With LDA, we obtain for NbOI2-structured NbOI2 in the monolayer limit (at -2% biaxial strain, relaxed from a polar start) (remark: not checked against measurements; it has no polar well) a lattice constant along the metal-oxygen chain axis of 3.757 Å, a lattice constant along the halogen-bridged axis of 7.254 Å, a thickness between its outer atomic planes of 4.57 Å, a metal dimerization (long minus short metal-metal distance across the halogen bridges) of 1.192 Å, a 2D stress along the metal-oxygen chain axis (positive if tensile) of -5.57 N/m and a 2D stress along the halogen-bridged axis (positive if tensile) of -1.54 N/m.

With r2SCAN+rVV10, we obtain for a single layer of NbOI2-type NbOBr2 (at -2% strain along the metal-oxygen chain axis with the other axis held, relaxed from a polar start) (remark: not checked against measurements; it has no polar well) a lattice constant along the metal-oxygen chain axis of 3.792 Å, a lattice constant along the halogen-bridged axis of 6.999 Å, a thickness between its outer atomic planes of 4.21 Å, a metal dimerization (long minus short metal-metal distance across the halogen bridges) of 1.006 Å, a 2D stress along the metal-oxygen chain axis (positive if tensile) of -3.10 N/m and a 2D stress along the halogen-bridged axis (positive if tensile) of -0.07 N/m.